Calculated properties

rev-vdW-DF2 predicts that Pb₂PtS₆ (C2/m) (remark: doubtful: it includes the strain energy of another functional's geometry) has a formation energy of -0.26 eV/atom.
GW (G0W0@HSE06) gives Bi2WO6 (Aea2) (-2.25% uniaxial strain along [010], other dimensions held) a calculated band gap of 3.65 eV.